DFT results

r²SCAN predicts that CsRbSeO3 (space group P-3m1) has a number of electrons in occupied 5p states per Cs atom of 6.0, a barycentre of the filled part of the Cs 5p band referenced to the valence band edge Ev of -6.96 eV, a number of electrons in occupied 4p states per Rb atom of 6.0, a barycentre of the filled part of the Rb 4p band referenced to the valence band edge Ev of -9.24 eV, a number of electrons in occupied 4p states per Se atom of 2.2 and a barycentre of the filled part of the Se 4p band referenced to the valence band edge Ev of -4.37 eV. r2SCAN+rVV10 predicts that Y2Ag3SnTe6 (space group C2/m) has a number of electrons in occupied 5s states per Te atom of 1.8, a tellurium 5s band centre (filled states only, Fermi level at zero) of -11.06 eV, a number of electrons in occupied 5p states per Te atom of 4.6 and a tellurium 5p band centre (filled states only, Fermi level at zero) of -2.52 eV. r²SCAN predicts that BaPtV2O8 (space group C2/m) has a number of electrons in occupied 2p states per O atom of 4.8 and a barycentre of the filled part of the O 2p band referenced to the valence band edge Ev of -3.02 eV. r²SCAN gives PtAgAu2 (space group Cmmm) a number of electrons in occupied 5d states per Pt atom of 9.2, a platinum 5d band centre (filled states only, Fermi level at zero) of -2.56 eV, a number of electrons in occupied 4d states per Ag atom of 9.9, a silver 4d band centre (filled states only, Fermi level at zero) of -4.60 eV, a number of electrons in occupied 5d states per Au atom of 9.7 and a gold 5d band centre (filled states only, Fermi level at zero) of -4.27 eV. r2SCAN+rVV10 gives Rb2Au2UTe4 (space group C2/m) a number of electrons in occupied 4p states per Rb atom of 6.0, a rubidium 4p band centre (filled states only, Fermi level at zero) of -11.63 eV, a number of electrons in occupied 5d states per Au atom of 9.7, a gold 5d band centre (filled states only, Fermi level at zero) of -4.35 eV, a number of electrons in occupied 6d states per U atom of 2.6 and a number of electrons in occupied 5f states per U atom of 3.0. r²SCAN predicts that InAlP2 (space group P-4m2) has a number of electrons in occupied 5s states per In atom of 1.0, a barycentre of the filled part of the In 5s band referenced to the valence band edge Ev of -5.90 eV, a number of electrons in occupied 5p states per In atom of 1.7, a number of electrons in occupied 3p states per Al atom of 1.7, a number of electrons in occupied 3p states per P atom of 3.9 and a barycentre of the filled part of the P 3p band referenced to the valence band edge Ev of -2.57 eV. r2SCAN+rVV10 predicts that La3Te4Br (space group Pnma) has a number of electrons in occupied 5d states per La atom of 1.8, a number of electrons in occupied 4f states per La atom of 0.2, a barycentre of the filled part of the La 4f band referenced to the valence band edge Ev of -1.66 eV, a number of electrons in occupied 5s states per Te atom of 1.7, a barycentre of the filled part of the Te 5s band referenced to the valence band edge Ev of -10.48 eV and a number of electrons in occupied 5p states per Te atom of 4.5. r²SCAN predicts that ZnGeN2 (space group P21/c) has a number of electrons in occupied 3d states per Zn atom of 10, a barycentre of the filled part of the Zn 3d band referenced to the valence band edge Ev of -5.17 eV, a number of electrons in occupied 4s states per Ge atom of 0.9, a barycentre of the filled part of the Ge 4s band referenced to the valence band edge Ev of -9.78 eV, a number of electrons in occupied 4p states per Ge atom of 1.2 and a barycentre of the filled part of the Ge 4p band referenced to the valence band edge Ev of -4.31 eV. r²SCAN gives Sc4Ag2GaAl (space group R-3m) a number of electrons in occupied 3d states per Sc atom of 1.8, a scandium 3d band centre (filled states only, Fermi level at zero) of -1.79 eV, a number of electrons in occupied 4d states per Ag atom of 9.7, a silver 4d band centre (filled states only, Fermi level at zero) of -5.39 eV, a number of electrons in occupied 4s states per Ga atom of 1.3 and a gallium 4s band centre (filled states only, Fermi level at zero) of -6.48 eV. r²SCAN predicts that Y3BiO7 (space group Cmcm) has a number of electrons in occupied 2p states per O atom of 5.0 and a barycentre of the filled part of the O 2p band referenced to the valence band edge Ev of -2.10 eV. r²SCAN predicts that Ti3Ir4In (space group P4/mmm) has a number of electrons in occupied 3d states per Ti atom of 2.8, a titanium 3d band centre (filled states only, Fermi level at zero) of -2.95 eV, a number of electrons in occupied 5d states per Ir atom of 8.0, an iridium 5d band centre (filled states only, Fermi level at zero) of -3.41 eV, a number of electrons in occupied 5s states per In atom of 1.2 and an indium 5s band centre (filled states only, Fermi level at zero) of -7.25 eV. r2SCAN+rVV10 predicts that C32H28MnO10 (space group P-1) has a number of electrons in occupied 2p states per O atom of 4.5 and a barycentre of the filled part of the O 2p band referenced to the valence band edge Ev of -5.55 eV. r2SCAN+rVV10 gives C26H40FeN2O2 (space group P-1) a number of electrons in occupied 2p states per C atom of 2.9, a barycentre of the filled part of the C 2p band referenced to the valence band edge Ev of -5.60 eV, a number of electrons in occupied 2p states per O atom of 4.7 and a barycentre of the filled part of the O 2p band referenced to the valence band edge Ev of -3.51 eV. r²SCAN predicts that HfZr3Bi2P2 (space group P3m1) has a number of electrons in occupied 5d states per Hf atom of 3.2, a hafnium 5d band centre (filled states only, Fermi level at zero) of -2.81 eV, a number of electrons in occupied 4d states per Zr atom of 3.2, a zirconium 4d band centre (filled states only, Fermi level at zero) of -2.55 eV, a number of electrons in occupied 6s states per Bi atom of 1.6 and a bismuth 6s band centre (filled states only, Fermi level at zero) of -11.13 eV. r2SCAN+rVV10 gives Y8CuTe4Se3 (space group R-3m) a number of electrons in occupied 4d states per Y atom of 2.2, an yttrium 4d band centre (filled states only, Fermi level at zero) of -3.02 eV, a number of electrons in occupied 3d states per Cu atom of 9.6, a copper 3d band centre (filled states only, Fermi level at zero) of -3.48 eV, a number of electrons in occupied 5s states per Te atom of 1.6 and a tellurium 5s band centre (filled states only, Fermi level at zero) of -12.58 eV. r²SCAN gives Zr6O11 (space group Pmm2) a number of electrons in occupied 4d states per Zr atom of 1.8, a barycentre of the filled part of the Zr 4d band referenced to the valence band edge Ev of -6.16 eV, a number of electrons in occupied 2p states per O atom of 4.9 and a barycentre of the filled part of the O 2p band referenced to the valence band edge Ev of -5.66 eV. r²SCAN predicts that Sr3Au9Sn2 (space group Immm) has a number of electrons in occupied 5d states per Au atom of 9.8, a gold 5d band centre (filled states only, Fermi level at zero) of -4.41 eV, a number of electrons in occupied 5s states per Sn atom of 1.7, a tin 5s band centre (filled states only, Fermi level at zero) of -7.23 eV, a number of electrons in occupied 5p states per Sn atom of 3.0 and a tin 5p band centre (filled states only, Fermi level at zero) of -3.40 eV. r²SCAN gives CaBi2O4 (space group Cm) a number of electrons in occupied 6s states per Bi atom of 1.7, a barycentre of the filled part of the Bi 6s band referenced to the valence band edge Ev of -8.90 eV, a number of electrons in occupied 6p states per Bi atom of 1.4, a barycentre of the filled part of the Bi 6p band referenced to the valence band edge Ev of -4.18 eV, a number of electrons in occupied 2p states per O atom of 5.1 and a barycentre of the filled part of the O 2p band referenced to the valence band edge Ev of -3.00 eV. r2SCAN+U gives BiNiTaO6 (space group P42nm) a number of electrons in occupied 5d states per Ta atom of 2.3, a barycentre of the filled part of the Ta 5d band referenced to the valence band edge Ev of -3.81 eV, a number of electrons in occupied 2p states per O atom of 5.0 and a barycentre of the filled part of the O 2p band referenced to the valence band edge Ev of -2.52 eV. r2SCAN+U gives Mn3Cr(PO4)6 (space group R3) a number of electrons in occupied 2p states per O atom of 4.9 and a barycentre of the filled part of the O 2p band referenced to the valence band edge Ev of -2.98 eV. r2SCAN+rVV10 gives Ba2U3S9 (space group C2/c) a number of electrons in occupied 5p states per Ba atom of 6.0, a barycentre of the filled part of the Ba 5p band referenced to the valence band edge Ev of -12.79 eV, a number of electrons in occupied 6d states per U atom of 2.6, a number of electrons in occupied 5f states per U atom of 2.8, a barycentre of the filled part of the U 5f band referenced to the valence band edge Ev of -1.28 eV and a number of electrons in occupied 3p states per S atom of 4.6. r²SCAN predicts that LaYbSn (space group I4/mmm) has a number of electrons in occupied 4f states per Yb atom of 13.8, an ytterbium 4f band centre (filled states only, Fermi level at zero) of -0.34 eV, a number of electrons in occupied 5s states per Sn atom of 1.3, a tin 5s band centre (filled states only, Fermi level at zero) of -7.09 eV, a number of electrons in occupied 5p states per Sn atom of 3.0 and a tin 5p band centre (filled states only, Fermi level at zero) of -1.67 eV. r2SCAN+U gives ZnIn2VO6 (space group P1) a number of electrons in occupied 3d states per V atom of 2.9, a barycentre of the filled part of the V 3d band referenced to the valence band edge Ev of -3.35 eV, a number of electrons in occupied 2p states per O atom of 5.0 and a barycentre of the filled part of the O 2p band referenced to the valence band edge Ev of -3.51 eV. r²SCAN predicts that Zr4GaAsN2 (space group P-6m2) has a number of electrons in occupied 4d states per Zr atom of 2.8, a zirconium 4d band centre (filled states only, Fermi level at zero) of -3.08 eV, a number of electrons in occupied 4s states per Ga atom of 1.2, a gallium 4s band centre (filled states only, Fermi level at zero) of -6.24 eV, a number of electrons in occupied 4p states per Ga atom of 2.2 and a gallium 4p band centre (filled states only, Fermi level at zero) of -2.32 eV.